Simulation summary

orthorhombic CsGdCdTe3 (Cmcm)
functional: r²SCAN+rVV10
one-dimensional r.m.s. amplitude of vibration of cesium atoms at 0 K: 0.051 Å
one-dimensional r.m.s. amplitude of vibration of gadolinium atoms at 0 K: 0.039 Å
one-dimensional r.m.s. amplitude of vibration of cadmium atoms at 0 K: 0.046 Å
one-dimensional r.m.s. amplitude of vibration of tellurium atoms at 0 K: 0.042 Å

tetragonal Na5Gd4Si4O16F (I-4)
functional: r2SCAN meta-GGA
one-dimensional r.m.s. amplitude of vibration of sodium atoms at 0 K: 0.071 Å
one-dimensional r.m.s. amplitude of vibration of gadolinium atoms at 0 K: 0.031 Å
one-dimensional r.m.s. amplitude of vibration of silicon atoms at 0 K: 0.041 Å
one-dimensional r.m.s. amplitude of vibration of oxygen atoms at 0 K: 0.059 Å
one-dimensional r.m.s. amplitude of vibration of fluorine atoms at 0 K: 0.064 Å